Simulation summary

cubic BN, S–C complex (S_{N}–C_{N}), charge +1, spin 1/2, about Cs symmetry, nucleus: B with 3 N at 1.56 to 1.59 Å and 1 C at 1.57 Å, 1.57 Å from the atom with the most spin, mean of 2 alike
functional: r²SCAN on HSE06 geometries
quadrupole coupling eQVzz/h of ¹¹B: -1.39 MHz
net spin on the atom (in its Voronoi cell): -0.004 electrons